| Formula | Space group | System | measured | Functional | Remark | Surface energy [J m⁻²] |
|---|---|---|---|---|---|---|
| stishovite (silica) | - | (110) surface plane, thickness t = 8.9 Å | SiO2 (amorphous): mean surface energy = 0.27 J/m² (surface enthalpy) | r²SCAN | - | 1.55 |
| hexagonal rhenium diboride (10-10) surface | - | thickness t = 5.0 Å | - | PBE | doubtful: it includes the strain energy of another functional's geometry | 3.32 |
| hcp copper (0001) surface | P63/mmc, hexagonal | thickness t = 6.2 Å | Cu (Fm-3m): mean surface energy = 1.72 J/m² (at melting point) | r²SCAN | doubtful: it includes the strain energy of another functional's geometry | 1.56 |
| orthorhombic HfMoSi (001) surface | Pnma, orthorhombic | thickness t = 4.1 Å | - | PBEsol | - | 2.70 |
| trigonal ordered Hg0.5Zn0.5Se0.5Te0.5 (11-20) surface | P3m1, trigonal | thickness t = 6.4 Å | - | r2SCAN+D4 | doubtful: it includes the strain energy of another functional's geometry | 0.21 |
| hexagonal MoRuN2 (11-20) surface | P63/mmc, hexagonal | thickness t = 4.3 Å | - | PET-OMAD-S (machine-learned potential) | - | 2.19 |
| eta-AuSn4 | Ccce | (001) surface, 10.0 Å film | - | rev-vdW-DF2 | doubtful: it includes the strain energy of another functional's geometry | 0.56 |
| GaAlNP | P3m1 | (11-20) surface, 5.3 Å film | - | PBEsol | - | 0.74 |
| rhombohedral Al2CTe (11-20) surface | R3m, rhombohedral | thickness t = 7.2 Å | - | r2SCAN+SOC | doubtful: it includes the strain energy of another functional's geometry | 0.50 |
| CuPt-type GaAs0.5Sb0.5 (11-20) surface | - | thickness t = 4.2 Å | - | LDA | doubtful: it includes the strain energy of another functional's geometry | 0.57 |
| calcium oxide (CaO) | - | (001) surface plane, thickness t = 7.2 Å | CaO (Fm-3m): mean surface energy = 1.31 J/m² (heat of solution) | rigid-ion Morse (force field) | - | 0.81 |
| B2 IrAl (110) surface | Pm-3m, cubic | thickness t = 4.2 Å | - | MACE-MPA-0 (machine-learned potential) | - | 2.13 |